Calculated properties

PET-MAD-S 1.6 (machine-learned potential) predicts that WMo$_{2}$ intermetallic (C2/m, #12) (strained +1.8% in shear between [010] and [001]) has an energy relative to the unstrained cell of 1.681 meV/atom and a shear stress of 1.893 GPa.
PBE gives AgTlB$_{4}$C$_{4}$ (P2/m, #10) a formation energy of 0.30 eV per atom.
PBEsol gives hafnium zirconium oxide (HfZr$_{3}$O$_{8}$) (C222, #21) a theoretical smallest direct gap of 4.017 eV.
SevenNet-l3i5+D3(BJ) (machine-learned potential) gives ordered Ba₀.₅Sr₀.₅HfO₃ (Amm2, orthorhombic) (remark: doubtful) a bulk modulus of 166 GPa.
HSE06@PBE predicts that tantalum niobium oxide (TaNbO$_{5}$) (Pm, #6) (+3% axial strain in the [001] direction) has a theoretical smallest direct gap of 4.567 eV.
LDA gives rhombohedral Mg₂AsBr (R3̄m) ((101̄0)-plane biaxial strain: +0.5%) (remark: doubtful) an energy relative to the unstrained cell of 0.407 meV/atom and a mean in-plane stress, positive in tension of 0.523 GPa.
PBEsol gives magnesium zinc oxide (MgZnO$_{2}$) (P3m1, #156) a lattice constant a of 3.230 Å, a lattice constant c of 15.78 Å, a density of 4.252 g/cm³ and a mean distance to the nearest neighbour of 1.973 Å.
MACE-MPA-0 (machine-learned potential) predicts that gallium aluminum nitride (Ga$_{2}$AlN$_{3}$) (Cmc2$_{1}$, #36) (-2.4% biaxial strain parallel to (001), zero out-of-plane strain) has an energy relative to the unstrained cell of 18.43 meV/atom and a mean in-plane stress, positive in tension of -11.56 GPa.